Computed values

According to HSE06 on r2SCAN geometries, an In atom (bonded to 5 O at 2.04 to 2.25 Å) in non-crystalline InGaZnO4 formed by cooling at 270 kelvin per picosecond (quenched structure 1, no defects) (remark: such values missed their lab check, which had only other elements; a learned potential made the glass) has a nuclear quadrupole interaction constant C_Q(¹¹⁵In) of -247 MHz. At the LAK on r2SCAN geometries level, an In atom (bonded to 4 O; 3.20 Å from the defect) at an O vacancy holding one H (charge +1; as H on metal; the missing O was bonded to 3 In and 1 Ga; nearest metals Ga at 1.9 Å, In at 2.2 Å, In at 2.5 Å, In at 2.8 Å and In at 3.2 Å) in amorphous In-Ga oxide (In:Ga = 1:1) (remark: such values missed their lab check, which had only other elements; a learned potential made the glass) shows a nuclear quadrupole interaction constant C_Q(¹¹⁵In) of 269 MHz. According to HSE06 on r2SCAN geometries, an In atom (bonded to 5 O; 3.92 Å from the defect) at an O vacancy (charge 0; the missing O was bonded to 3 In; nearest metals In at 1.8 Å, In at 1.8 Å, In at 2.1 Å, Ga at 3.6 Å and Zn at 3.7 Å) in amorphous In-Ga-Zn oxide (In:Ga:Zn = 3:1:2) (remark: such values missed their lab check, which had only other elements; a learned potential made the glass) has a nuclear quadrupole interaction constant C_Q(¹¹⁵In) of 187 MHz. At the r2SCAN with semicore states level, an In atom (bonded to 6 O at 2.08 to 2.24 Å) in amorphous In-Ga-Zn oxide (In:Ga:Zn = 4:2:3) (defect-free, quenched sample 5) (remark: such values missed their lab check, which had only other elements; a learned potential made the glass) shows a nuclear quadrupole interaction constant C_Q(¹¹⁵In) of -243 MHz. According to DFT-r2SCAN, an In atom (with a share of the trapped electrons; neighbours O at 2.11, 2.19, 2.22 and 2.24 Å; nearest metal In at 2.86 Å; 2.38 Å from the defect) at interstitial H (charge -1; as a hydroxyl; nearest metals Ga at 2.3 Å, In at 2.4 Å, In at 2.4 Å, Zn at 2.5 Å and Ga at 2.5 Å) in amorphous oxide with a metal composition of In:Ga:Zn = 2:2:1 (remark: such values missed their lab check, which had only other elements; a learned potential made the glass; it may ionize in a larger cell; metals trap two of the electrons, and in HSE06 such forms are almost never as stable as charge +1) has a nuclear quadrupole interaction constant C_Q(¹¹⁵In) of 245 MHz and an electric field gradient asymmetry parameter of 0.26. According to HSE06 on r2SCAN geometries, an In atom (neighbours O at 2.05, 2.07, 2.19, 2.19 and 2.35 Å; nearest metal In at 3.21 Å; 2.08 Å from the defect) at an O vacancy (charge +2; the missing O was bonded to 1 In and 2 Ga; nearest metals In at 2.1 Å, Ga at 2.6 Å, Ga at 2.7 Å, Zn at 3.2 Å and In at 3.3 Å) in amorphous oxide with a metal composition of In:Ga:Zn = 2:1:1 (remark: such values missed their lab check, which had only other elements; a learned potential made the glass) has a nuclear quadrupole interaction constant C_Q(¹¹⁵In) of -379 MHz and an electric field gradient asymmetry parameter of 0.88. At the LAK on r2SCAN geometries level, an In atom (bonded to 5 O; to 6 O without the defect; 2.68 Å from the defect) at an O vacancy holding one H (charge +1; as H on metal; the missing O was bonded to 2 In and 2 Ga; nearest metals Ga at 2.0 Å, In at 2.1 Å, Ga at 2.3 Å, In at 2.7 Å and Ga at 3.3 Å) in In-Ga-O in the amorphous phase (In:Ga at. ratio 3:1) (remark: such values missed their lab check, which had only other elements; a learned potential made the glass) shows a nuclear quadrupole interaction constant C_Q(¹¹⁵In) of 260 MHz. According to HSE06 on r2SCAN geometries, an In atom (bonded to 5 O; 2.88 Å from the defect) at interstitial H (charge +1; as a hydroxyl; nearest metals Zn at 2.6 Å, In at 2.7 Å, In at 2.7 Å, In at 2.9 Å and Zn at 2.9 Å) in amorphous In-Ga-Zn oxide (In:Ga:Zn = 5:1:6) (remark: such values missed their lab check, which had only other elements; a learned potential made the glass) has a nuclear quadrupole interaction constant C_Q(¹¹⁵In) of -229 MHz.